Simulation summary

At the PBE+D3(BJ) level, Mo<sub>4</sub>S<sub>4</sub>SeTe<sub>3</sub> [Pm] (+1% biaxial strain in the (001) plane, other dimensions held) shows a harmonic average of the effective mass of holes over crystal directions of 1.110 m_0, an E<sub>strained</sub> − E<sub>unstrained</sub> of 2.456 meV per atom and a mean biaxial stress (tension positive) of 2.063 GPa.

According to rSCAN, barium hafnium titanium oxide (Ba<sub>3</sub>HfTi<sub>2</sub>O<sub>9</sub>) [Amm2] (+1% uniaxial strain along [001]) (remark: doubtful) has a harmonic average of the effective mass of holes over crystal directions of 1.612 m_0.

At the PBEsol level, yttrium titanium tin oxide (Y<sub>4</sub>Ti<sub>3</sub>SnO<sub>14</sub>) [R-3m] (+1.5% shear strain between [1-100] and [11-20]) (remark: doubtful) shows a harmonic average of the effective mass of holes over crystal directions of 0.809 m_0.

According to PBEsol, barium hafnium titanium oxide (BaHfTi<sub>2</sub>O<sub>7</sub>) [Imma] (at 16 GPa) has a harmonic average of the effective mass of holes over crystal directions of 0.704 m_0.